DFT results

Crystal  Space group  Functional  Remark  Result  measured
In₆Al₂Sb₅As₃  #8  PET-OMat-S (machine-learned potential)  without LO-TO splitting  highest-frequency Γ mode without LO–TO splitting 320 cm^-1  -
BaZnAl3  I-4m2  PET-MAD-S 1.6 (machine-learned potential)  -  Hill-averaged shear modulus G_H 33.36 GPa; Hill-averaged Young's modulus 82.08 GPa; single-crystal elastic constant C11 97.04 GPa; single-crystal elastic constant C12 16.60 GPa; single-crystal elastic constant C13 35.68 GPa; single-crystal elastic constant C33 87.07 GPa  -
SrMgAgSn₂  #119  SevenNet-l3i5 (machine-learned potential)  -  single-crystal elastic constant C44 12.56 GPa; Poisson's ratio from the Hill-averaged bulk and shear moduli 0.361; polycrystalline longitudinal sound velocity 3.177 km s⁻¹; transverse acoustic velocity v_T in polycrystalline form 1.483 km s⁻¹; Debye temperature derived from elastic moduli 165.2 K  -
zinc-blende GaAs  F-43m  PET-OMAD-S (machine-learned potential)  -  Hill-averaged shear modulus G_H 37.59 GPa; Hill-averaged Young's modulus 94.23 GPa; single-crystal elastic constant C11 97.14 GPa; single-crystal elastic constant C12 46.93 GPa; single-crystal elastic constant C44 49.27 GPa; Poisson's ratio from the Hill-averaged bulk and shear moduli 0.253  shear modulus 47 GPa (polycrystal, 298 K), Young's modulus 117 GPa, C11 118.8 GPa (single crystal, 293 K, ultrasonic), C12 53.8 GPa (zincblende, 300 K, recommended value), C44 59.44 GPa (zincblende, single crystal, 298 K, adiabatic), Poisson's ratio 0.25